DFT results

Formula	Symmetry	System	Functional	AMSET input longitudinal modulus [GPa]
Cd₅OS₄	No. 119	-	strained cells' stresses (r²SCAN)	89
Zn3In2Te6	C2	temperature: 900, bands: hse06, carriers: holes, doping: 19	strained cells' stresses (r²SCAN+rVV10)	63
In₇AlAs₈	No. 216	temperature: 900, carriers: electrons, doping: 19	strained cells' stresses (r²SCAN+rVV10)	102
1T-GeI₂	-	-	strained cells' stresses (r²SCAN+rVV10)	32
Al₂Te₂Se	No. 44	-	strained cells' stresses (r²SCAN+rVV10)	55
La2ZnO4	Pnma	-	strained cells' stresses (r²SCAN)	146
CuIn₅Se₄S₄	No. 5	temperature: 600, bands: hse06, carriers: electrons, doping: 19	strained cells' stresses (r²SCAN)	58
Sc₄SeS₅	No. 12	-	strained cells' stresses (r²SCAN)	103
Al₄Bi₃As	No. 215	temperature: 900, bands: hse06, carriers: electrons, doping: 19	strained cells' stresses (r²SCAN+rVV10)	91
SnGe4Te4Se	R3m	-	strained cells' stresses (r²SCAN+rVV10)	73
ordered inverse spinel Zn₂SnO₄	No. 91	temperature: 600, bands: hse06, carriers: holes, doping: 19	strained cells' stresses (r²SCAN+rVV10)	255
MgSnAsP	I212121	-	strained cells' stresses (r²SCAN+rVV10)	95